Computed values

compound	theory	result
Cd-MOF-74 with Mg substituted at 2 of the six metal sites and N on the linker rings	r²SCAN-D4	binding of PH3 80.7 kJ/mol; binding of CO2 55.9 kJ/mol; largest sphere that passes 10 Å
Mg-MOF-74 with Mn substituted at 2 of the six metal sites and Cl on the linker rings	r²SCAN-D4	binding of PH3 73.2 kJ/mol; density 1.24 g/cm³; largest sphere that fits 9.93 Å; largest sphere that passes 8.5 Å
Cd-MOF-74 with Mg substituted at 2 of the six metal sites and H on the linker rings	PBE-D3	binding of PH3 77.2 kJ/mol; density 1.24 g/cm³; largest sphere that passes 11 Å